With r2SCAN, we obtain for cristobalite-type boron arsenate(301) (top layer 2 O (out of 3 O), then B and, on the other side, top layer O (out of 3 O), then AsO) a mean surface energy γ of 1.33 J/m^2 and a mean tensile surface stress τ (in-plane average) of 0.1 N/m.

Calculations on As1 S3 Sc4(001) (I4/mmm) (top layer Sc2AsS, then Sc2S2 and, on the other side, top layer Sc2S2, then Sc2AsS) with r2SCAN yield a mean surface energy γ of 0.63 J/m^2 and a mean tensile surface stress τ (in-plane average) of 2.0 N/m.

With r2SCAN, we obtain for Ba2 F5(011) (Ibam) (top layer half a layer of F, then Ba) a mean surface energy γ of 0.49 J/m^2 and a mean tensile surface stress τ (in-plane average) of 0.6 N/m.

Calculations on Ag1 Gd1 Si1(10-10) (P-62m) (top layer half a layer of Ag, then Si and, on the other side, top layer half a layer of Ag, then Ag1 Gd1 Si1) with r2SCAN yield a mean surface energy γ of 1.44 J/m^2 and a mean tensile surface stress τ (in-plane average) of 0.7 N/m.

Calculations on hexagonal Laves phase MgCo2(10-11) (top layer Co, then MgCo and, on the other side, top layer MgCo, then Mg) with r2SCAN yield a mean surface energy γ of 1.87 J/m^2 and a mean tensile surface stress τ (in-plane average) of 1.6 N/m.

Calculations on O8 P1 V1 Y2(310) (I-4m2) (top layer O, then O, YVO (out of YVO2) and O and, on the other side, top layer O (out of YVO2), then O, O, YP and O) with r2SCAN yield a mean surface energy γ of 0.84 J/m^2, a position of filled surface states above the valence band edge of 0.50 eV and a mean tensile surface stress τ (in-plane average) of 1.4 N/m.

Calculations on Ba1 Co1 O2(10-10) (P3121) (top layer half a layer of CoO, then CoO and, on the other side, top layer half a layer of CoO, then Ba) with r2SCAN+U yield a mean surface energy γ of 0.98 J/m^2, an unoccupied surface-state position below the conduction band edge of 0.64 eV and a mean tensile surface stress τ (in-plane average) of -0.2 N/m.

Calculations on Co3 Si5 Y2(110) (C2/c) (top layer half a layer of Y, then Si) with r2SCAN yield a mean surface energy γ of 1.96 J/m^2 and a mean tensile surface stress τ (in-plane average) of 1.1 N/m.

Calculations on the (110) surface of K2Sn2O3 (I213) (ending in half a plane of K2Sn2 over O) with r2SCAN yield a mean surface energy γ of 0.66 J/m^2, an unoccupied surface-state position below the conduction band edge of 1.32 eV and a mean tensile surface stress τ (in-plane average) of 0.2 N/m.

Calculations on P4 Rh6 Sc1(20-21) (P-6) (top layer P, then Rh and, on the other side, top layer P, then RhP2) with r2SCAN yield a mean surface energy γ of 1.51 J/m^2 and a mean tensile surface stress τ (in-plane average) of 2.8 N/m.

Calculations on Ag1 Cu1 Si1 Te4 Zn1(101) (I-4) (top layer Ag, then Te and, on the other side, top layer Te, then Si) with r2SCAN+rVV10 yield a mean surface energy γ of 0.56 J/m^2 and a mean tensile surface stress τ (in-plane average) of 0.3 N/m.

With r2SCAN, we obtain for the (101) surface of DyOs2Si2 (I4/mmm) (ending in Dy over Os and, on the other side, ending in Os over Si) a mean surface energy γ of 2.63 J/m^2 and a mean tensile surface stress τ (in-plane average) of 1.2 N/m.

Calculations on the (100) surface of CsOH·3H2O (P21/c) (ending in 2 H over 2 O and, on the other side, ending in Cs over O) with r2SCAN+rVV10 yield a mean surface energy γ of 0.31 J/m^2 and a mean tensile surface stress τ (in-plane average) of 0.2 N/m.

With r2SCAN, we obtain for the (101) surface of Mn3FeCo4 (P4/mmm) (ending in Co over Fe and, on the other side, ending in Mn over Co, Mn, Co and Mn) a mean surface energy γ of 2.49 J/m^2 and a mean tensile surface stress τ (in-plane average) of 1.4 N/m.

Calculations on Pt1 Rh3 Y2(10-11) (R-3m) (top layer Rh, then Y and, on the other side, top layer Y, then Rh2Pt) with r2SCAN yield a mean surface energy γ of 1.94 J/m^2 and a mean tensile surface stress τ (in-plane average) of 2.9 N/m.

Calculations on O6 Pt1 Sr3 Zn1(10-11) (R-3c) (top layer O, then SrZn and, on the other side, top layer Sr, then O) with r2SCAN yield a mean surface energy γ of 1.29 J/m^2, a position of filled surface states above the valence band edge of 0.40 eV, an unoccupied surface-state position below the conduction band edge of 1.75 eV and a mean tensile surface stress τ (in-plane average) of 0.6 N/m.

Calculations on Ca1 Pt1 Si3(001) (I4mm) (top layer half a layer of Ca, then Si and, on the other side, top layer half a layer of Ca, then Pt) with r2SCAN yield a mean surface energy γ of 1.40 J/m^2 and a mean tensile surface stress τ (in-plane average) of 0.0 N/m.

Calculations on Cu1 Ge1 P3 Si1(001) (Cm) (top layer Cu, then P and, on the other side, top layer P, then Si) with r2SCAN yield a mean surface energy γ of 1.10 J/m^2 and a mean tensile surface stress τ (in-plane average) of 2.8 N/m.

With r2SCAN+U, we obtain for Cr1 F4 Mn1(100) (P21/c) (top layer F, then Cr and, on the other side, top layer F, then Mn) a mean surface energy γ of 0.57 J/m^2, an unoccupied surface-state position below the conduction band edge of 0.72 eV and a mean tensile surface stress τ (in-plane average) of 2.2 N/m.

With r2SCAN, we obtain for the (100) surface of Y2MgZn4 (C2/m) (ending in Mg over Zn and, on the other side, ending in Zn over YZn) a mean surface energy γ of 1.21 J/m^2 and a mean tensile surface stress τ (in-plane average) of 1.1 N/m.

With r2SCAN, we obtain for Al23 V4(0001) (P63/mmc) (top layer 3 Al, then V and, on the other side, top layer 4 Al, then 3 Al) a mean surface energy γ of 1.31 J/m^2 and a mean tensile surface stress τ (in-plane average) of 2.7 N/m.

With r2SCAN, we obtain for Mo1 N2 Zn1(10-11) (P63mc) (top layer Mo, then N and, on the other side, top layer Mo, then Zn) a mean surface energy γ of 2.42 J/m^2 and a mean tensile surface stress τ (in-plane average) of 2.6 N/m.

Calculations on Ba3 Ga1 In1 Sn2(101) (Imm2) (top layer Ba, then Sn, Ba, Sn, Ba and Ga and, on the other side, top layer In, then Ga) with r2SCAN yield a mean surface energy γ of 0.68 J/m^2 and a mean tensile surface stress τ (in-plane average) of 0.6 N/m.

Calculations on Co3 Ga2 Mn3(010) (Pmmm) (top layer Mn3Co, then Co2Ga2 and, on the other side, top layer Co2Ga2, then Mn3Co) with r2SCAN yield a mean surface energy γ of 1.95 J/m^2 and a mean tensile surface stress τ (in-plane average) of 1.4 N/m.